First-principles data

With r2SCAN on HSE06 geometries, we obtain for a vacancy of Al next to interstitial H in α-Al2O3 (R-3c) (charge -1, spin 1/2, about C1 symmetry, nucleus: Al with 6 O at 1.84 to 1.99 Å, 1.87 Å from the atom with the most spin) a quadrupole coupling eQVzz/h of ²⁷Al of -1.72 MHz and a net spin on the atom (in its Voronoi cell) of -0.005 electrons.

With HSE06, we obtain for a complex of a missing aluminum atom and oxygen on the nitrogen site (V$_{Al}$–O$_{N}$) in AlN (charge -1, spin 1/2, about C1 symmetry, nucleus: Al with 4 N at 1.87 to 1.90 Å, 1.87 Å from the atom with the most spin) a quadrupole coupling eQVzz/h of ²⁷Al of 3.72 MHz, a field-gradient asymmetry η of 0.74, a net spin on the atom (in its Voronoi cell) of 0.000 electrons, a net s spin on the atom (in its PAW sphere) of -0.003 electrons, a net p spin on the atom (in its PAW sphere) of -0.005 electrons and a net d spin on the atom (in its PAW sphere) of 0.004 electrons.